Fe2CoSn3 (Cmmm, No. 65) | DFT (LDA) | E_form -0.13 eV/atom